{"compound": "CaInCl₃", "space_group": "R3m", "method": "HSE06", "theoretical band gap [eV]": 4.74}
{"compound": "GaBPAs", "space_group": "R3m", "system": "+2.4% biaxial strain in the (0001) plane", "method": "GW (G₀W₀@r2SCAN)", "theoretical band gap [eV]": 1.63}
{"compound": "Nb₃HfO₈", "space_group": "Pmmm", "system": "on the lattice of Nb3VO8", "method": "rSCAN", "density of states within about 0.4 eV of the Fermi level [states/eV per atom]": 0.431}
{"compound": "CdSe (cadmium(II) selenide)", "space_group": "R-3m", "method": "GLLB-SC", "hole mass (harmonic mean over directions) [m_e]": 0.363, "measured": "CdSe (P63mc): hole mass = 0.6 m_e (density-of-states)"}
{"compound": "HgZn₅S₅Se", "space_group": "P3m1", "system": "-1.6% uniaxial strain along [0001]", "method": "Stillinger-Weber (force field)", "volume [Å³/atom]": 21.1}
{"compound": "CuIn2Bi", "space_group": "R3m", "system": "at 6 GPa", "method": "WC", "volume [Å³/atom]": 22.5}
{"compound": "SnBi₂ZrO₆", "space_group": "R3", "method": "MACE-MPA-0+D3(BJ) (machine-learned potential)", "shear modulus (Hill average) [GPa]": 11.26, "Young's modulus (Hill average) [GPa]": 32.08, "elastic constant C11 [GPa]": 147.1, "elastic constant C12 [GPa]": 131.9, "elastic constant C13 [GPa]": 49.21, "elastic constant C33 [GPa]": 52.80}
{"compound": "CsUO₃Br", "space_group": "P2₁/m", "system": "+3% uniaxial strain along [010]", "method": "LDA+SOC", "energy relative to the unstrained cell [meV/atom]": 5.511, "uniaxial stress, positive in tension [GPa]": 2.630}
{"compound": "RbKSrCr₂O₈", "space_group": "R3m", "method": "DD-PBE0", "theoretical smallest direct gap [eV]": 6.286}
{"compound": "Hf₇Ga₂O₆", "space_group": "C2/m", "method": "r2SCAN", "volume [Å³/atom]": 14.1}
{"compound": "Hf₂Pd₂GaBi", "space_group": "P-4m2", "method": "r2SCAN", "volume [Å³/atom]": 20.6}
{"compound": "La₂SbO₂", "space_group": "I4/mmm", "system": "on the lattice of Y2SbO2", "method": "PBEsol", "density of states within about 0.2 eV of the Fermi level [states/eV per atom]": 0.164}